Simulation summary

compound, symmetry, case, theory, remark, formation enthalpy [eV per atom], experiment
ordered Cs0.5Rb1.5PtBi2, No. 38, -, PBEsol, -, -0.33, -
ordered PbSbO2I0.5Cl0.5, No. 38, -, WC, doubtful: it includes the strain energy of another functional's geometry, -1.25, -
GaScYLaC, No. 47, 3/3 superlattice, PET-OMAD-S (machine-learned potential), -, -0.43, -
HfCaSb2, No. 166, -, SCAN, doubtful: it includes the strain energy of another functional's geometry, -0.79, -
fergusonite yttrium niobate, -, -, HSE06, -, -3.38, -
Zr2PtCo3Si4, P-4m2, -, PBEsol, -, -0.91, -
TaMoCr2C2, Pm, -, OFR2, doubtful: it includes the strain energy of another functional's geometry, -0.20, -
Cu10InPb, Pmmm, -, HSE06, doubtful: it includes the strain energy of another functional's geometry, 0.06, -
IrNiGe2, No. 26, 1/1 superlattice, PBEsol, -, -0.37, -
ZrSc3, No. 11, -, PET-OMAD-S (machine-learned potential), -, -0.01, -
L12 SnPd3, No. 221, -, LDA, doubtful: it includes the strain energy of another functional's geometry, -0.53, -
ordered Ba0.5Sr0.5MgPH, No. 156, 2/2 superlattice, r²SCAN, -, -0.95, -
CoFe3, No. 59, -, r²SCAN, doubtful: it relaxed to a cell whose proportions differ from the given one's by over 8%, 0.06, -
ordered CuSi0.5Ge0.5AsTe, No. 160, 2/2 superlattice, HSE06, doubtful: it includes the strain energy of another functional's geometry, -0.07, -
HfZrTa2Ge2, I4mm, -, PBEsol, -, -0.66, -
fergusonite lutetium niobate, No. 15, -, HSE06, -, -3.26, -
ordered ZnS0.5Se0.25Te0.25, No. 115, -, PBEsol, -, -0.63, -
TiHfN, No. 10, -, PBEsol, -, -1.41, -
InS, Pnnm, -, PBEsol+D3, doubtful: it relaxed to a cell whose proportions differ from the given one's by over 8%, -0.64, formation enthalpy -138.1 kJ/mol (298.15 K)
Co4Ni4N, Pmm2, 2 + 2 superlattice, r²SCAN, doubtful: it includes the strain energy of another functional's geometry, 0.07, -
ordered AgAl0.5Ga0.5O2, No. 166, 1/1 superlattice, LDA, doubtful: it includes the strain energy of another functional's geometry, -1.98, -
LaAlTe2, Pm, -, PBEsol, -, -1.07, -
AlCu3, No. 59, -, SevenNet-l3i5 (machine-learned potential), -, -0.21, AlCu3 (phase not stated): formation enthalpy -16.8 kcal/mol (298 K)
Ir5WTi3Ta3, No. 35, 1/1 superlattice, r²SCAN, -, -0.65, -
ordered Sr0.5Ca0.5Co2Ga2, No. 13, 2/2 superlattice, HSE06, -, 0.02, -
Lu2La2Si2O, No. 139, -, LDA, doubtful: it includes the strain energy of another functional's geometry, -1.45, -
GaTiZrC, No. 6, 1/1 superlattice, r²SCAN, -, -0.83, -
AlPdNi, No. 127, 1/1 superlattice, PBEsol, -, -0.40, -
Rh3Pt, I4/mmm, -, PBEsol, -, -0.02, -
ordered Mg0.5Zn0.5SnSb2, No. 82, 1/1 superlattice, r²SCAN+D3(BJ), doubtful: it includes the strain energy of another functional's geometry, -0.12, -
PtCoRuNb, No. 47, -, OFR2, doubtful: it includes the strain energy of another functional's geometry, -0.38, -
BiIn2CuPd, No. 156, -, PBEsol, -, -0.11, -